1. SiO2 on the (0001) and (000-1) surfaces of 4H-SiC, Si atom (bonded to 3 C at 1.94 to 1.96 Å and 1 Si at 2.59 Å; 1.6 Å from the defect's centre; 0.5 Å into the 4H-SiC from the interface at the Si face (0001) of 4H-SiC) at an O vacancy with added F (charge -1; 0.8 Å into the amorphous SiO2 from the interface at the Si face (0001) of 4H-SiC) in a stack: hybrid DFT (HSE06) (remark: one small model of the interface; the passivant doesn't stay bonded at the defect) ground-state intrinsic atomic orbital charge q_IAO of Si 0.79 e